r2SCAN+rVV10 predicts that the P_In defect in AlAs4In3 (space group P-43m) (ordered phase of the alloy) has a distance from the P atom to its nearest neighbour, As (charge +1) of 2.44 Å, a displacement of the P atom from the lattice site (charge +1) of 0.01 Å, a distance from the P atom to its nearest neighbour, As (charge 0) of 2.53 Å and a displacement of the P atom from the lattice site (charge 0) of 0.01 Å.

dielectric-dependent r2SCAN hybrid on r2SCAN geometries predicts that substitutional S on the C site at the C-core 90° Shockley partial in the basal plane of CSi (space group P6_3mc) (4H polytype, Burgers vector 1/3⟨1-100⟩, line along ⟨11-20⟩, glide plane (0001), core structure: glide set, with the double-period reconstruction, one defect per 12.3 Å of line) (remark: the same calculation in r2SCAN missed its lab check in Si; the clean core has a lower form, which was corrected for) has a binding energy to the dislocation (positive if they attract, Fermi level at mid-gap, charge +1 at the core and +2 in the bulk) of 1.60 eV.

r2SCAN+rVV10 predicts that a free-standing θ-Al2O3(100) slab (C2/m) with 6 cation layers (2×1 slab with NH3 adsorbed on both sides, 2 per 33 Å² on each, indexed to a 11.8 × 2.9 × 5.6 Å cell) (remark: not checked against measurements) has an effective coordination number in cation layer 1 (counted from the surface, mean of both faces) of 4.7, an effective coordination number in cation layer 2 (counted from the surface, mean of both faces) of 4.9 and an effective coordination number in cation layer 3 (counted from the surface, mean of both faces) of 4.9.

transition-state theory on ωB97M-V//r2SCAN+rVV10 predicts that the ligand transfer O* + SF4 → O-SF3* + F*, which hands F to a top Mg atom (originally bonded to 5 O) on (100)-oriented MgO with a clean surface (cell area 1.41 nm²) (remark: not checked against measurements) has a log10 of the rate constant of crossing the barrier in s⁻¹ (from the adsorbed state, 150 °C) of 6.9, a log10 of the rate constant of crossing the barrier in s⁻¹ (from the adsorbed state, 250 °C) of 8.0 and a log10 of the rate constant of crossing the barrier in s⁻¹ (from the adsorbed state, 350 °C) of 8.8.

r2SCAN gives interstitial O in amorphous In-Ga-Zn oxide (In:Ga:Zn = 1:2:1) (at a site where it rests at charge 0 as a peroxide ion, with O bonded to In at 2.14 Å, In at 2.20 Å, and O bonded to Zn at 2.01 Å, Zn at 2.21 Å, In at 2.25 Å, Fermi level at the conduction band minimum, against ½O2) (remark: a learned potential made the glass; not checked against measurements, and a related check on crystals missed; a single hole may be bound too weakly; one site in one model) a formation energy (charge -1) of 0.17 eV.

HSE06 (relaxed in HSE06) predicts that Cl on O's site in amorphous In-Ga-Zn oxide (In:Ga:Zn = 2:1:1) (at an O site originally bonded to In at 2.10 Å, In at 2.17 Å, In at 2.19 Å, In at 2.38 Å) (remark: a learned potential made the glass; not checked against measurements; one site in one model) has a reaction energy of filling the O vacancy (negative if favourable) (from ½Cl2, charge 0 when empty and +1 when filled, Fermi level at the conduction band minimum) of -1.67 eV and a reaction energy of filling the O vacancy (negative if favourable) (from ½Cl2, charge +2 when empty and +1 when filled, Fermi level at the conduction band minimum) of -2.44 eV.

transition-state theory on RPBE//r2SCAN+rVV10 gives the reaction F* + SiF3* → SiF4 (ligand's removal by a reducing agent's fragment; following SiF4 → SiF3* + F*; the grafted Si is bonded to three Ru of the surface) on Ru(0001) surface, no adsorbates or surface termination groups (surface supercell of 1.01 nm²) (remark: not checked against measurements; the products lie above the transition state) a log10 of the rate constant of crossing the barrier in s⁻¹ (100 °C) of 7.5, a log10 of the rate constant of crossing the barrier in s⁻¹ (200 °C) of 8.4, a log10 of the rate constant of crossing the barrier in s⁻¹ (300 °C) of 9.0 and a log10 of the rate constant of crossing the barrier in s⁻¹ (400 °C) of 9.4.

a collision-limit estimate on ωB97M(2)//PBE0-D3(BJ) predicts that the gas-phase reaction PMe2(OtBu) → PMe2 + OtBu (remark: not checked against measurements) has a log10 of an upper bound on the high-pressure rate constant in s⁻¹ (200 °C) of -20.4, a log10 of an upper bound on the high-pressure rate constant in s⁻¹ (300 °C) of -13.4 and a log10 of an upper bound on the high-pressure rate constant in s⁻¹ (400 °C) of -8.5.

r2SCAN gives an In atom (neighbours O at 2.08, 2.11, 2.17, 2.21 and 2.25 Å; nearest metal Zn at 3.15 Å; 2.44 Å from the defect) at an O vacancy (charge +2; the missing O was bonded to 3 In and 1 Zn; nearest metals Zn at 2.1 Å, In at 2.4 Å, In at 2.7 Å, In at 2.8 Å and Ga at 3.2 Å) in amorphous In-Ga-Zn oxide (In:Ga:Zn = 4:1:1) (remark: not checked against measurements; a learned potential made the glass; includes a lasting rearrangement of the glass; without the cell's charged background, about 0.2 eV higher per unit of positive charge; with the core hole its sign may differ) an initial-state In 1s binding-energy shift (relative to its element's mean in the defect-free film) of 0.65 eV and an initial-state In 1s binding-energy shift (relative to the same atom without the defect) of 0.61 eV.

PBEsol predicts that the alternating A- and B-type close-packed steps on the (0001) surface of Ti (space group P6_3/mmc) (average of the two alternating single-layer steps on the unreconstructed stepped (01-14) surface with 5.0 Å wide terraces) (remark: such dipoles came out smaller than the few measured ones) has a step dipole moment per period (positive if it lowers the work function) of 0.338 D.

BEEF-vdW on rev-vdW-DF2 geometries predicts that an ordered monolayer of the alcohol C12H26O (R-OH → RO* + H*, R = dodecyl, H* on a surface anion) on pristine (001) facet of monoclinic-phase HfO2 (coverage 2.53 molecules nm⁻², 2 per surface cell) (remark: this kind of calculation missed its lab check; such changes were mostly too negative; includes a rearrangement of the surface) has a change in work function on coating (the step in the vacuum level, with no band bending) of -0.91 eV.

rev-vdW-DF2 gives the dissociation of SiH2N(C(CH3)(NCH3))(CH3)* into SiHN(C(CH3)(NCH3))(CH3)* and H* on Cu(111) a Si-H distance in the transition state (breaking bond) of 2.21 Å, a magnitude of the transition state's imaginary frequency (rigid slab) of 594 cm-1, a net Bader charge on the adsorbate in the transition state of -0.03 e and a zero-point correction to the forward barrier of -0.10 eV.

CCSD(T)//ωB97X-D3(BJ) predicts that the gas-phase ion-pair formation e⁻ + BMeBr2 → BMeBr⁺ + Br⁻ + e⁻ (remark: not checked against measurements) has a thermochemical threshold energy at 0 K of 7.73 eV.

LDA on r2SCAN+rVV10 geometries gives a shorted thin-film capacitor of wurtzite-structured Al0.67Sc0.33N(0001) with Co-terminated CoAl(001) as top and bottom electrodes (8 cation layers, cation-ordered alloy with the minority species in zigzag chains, CsCl-structured CoAl strained into lattice match with the film, sharp-interface monodomain model) (remark: the same calculation in HSE06 missed its lab check; sensitive to spin; a band edge may be pinned at the Fermi level) an electron barrier (interface that the polarization points away from) of 1.31 eV, an electron barrier (interface that the polarization points toward) of 0.28 eV, a hole barrier (interface that the polarization points away from) of 1.15 eV and a hole barrier (interface that the polarization points toward) of 2.18 eV.

transition-state theory on rev-vdW-DF2//r2SCAN+rVV10 predicts that tetrakis(dimethylamido)hafnium adsorbed on a full inhibitor layer of acetic acid (bound by AcOH + OH* → C2H3O2* + H2O; 3.4 per nm²), less one molecule per cell, on amorphous WO3 with 4.1 OH per nm² (a model of tungsten's native oxide) (1.46 nm² cell) (remark: not checked against measurements; one patch of a glass that a learned potential made; with estimated vibrations) has a Arrhenius activation energy of molecular desorption (250 °C) of 1.18 eV, a log10 of the rate constant of molecular desorption in s⁻¹ (150 °C) of 8.4, a log10 of the rate constant of molecular desorption in s⁻¹ (250 °C) of 11.1 and a log10 of the rate constant of molecular desorption in s⁻¹ (350 °C) of 12.9.

PBE0-D3(BJ)//ωB97X-D3(BJ) gives gaseous SnFI2 (name: fluorodiiodotin) (remark: not checked against measurements) a vertical ionization energy of 8.80 eV, an adiabatic ionization energy of 8.21 eV and an adiabatic electron affinity of 3.85 eV.